Computed values

* monoclinic (P21/c) HfO2 with Sn on 6.25% of the cation sites and uncompensated vacancies on 3.12% of the O sites, stress-free, one quasi-random Hf30Sn2O62 cell: r2SCAN+rVV10 mean Born dynamical charge of Sn 3.33 e, mean Born dynamical charge of Hf 5.17 e, mean Born dynamical charge of O -2.61 e
* polar o-ZrO2 with 25% of the cations replaced by Sn, zero pressure, one Zr24Sn8O64 SQS: r2SCAN+rVV10 mean Born dynamical charge of Sn 4.52 e, mean Born dynamical charge of Zr 5.32 e, mean Born dynamical charge of O -2.56 e